compound, symmetry, functional, remark, average DOS within approximately ±0.4 eV of the Fermi level [states/eV per atom]
WHfO₄, Pmn2₁, r²SCAN, "doubtful: the average over energy may be far from the value at the Fermi level itself, and can even change the other way", 0.338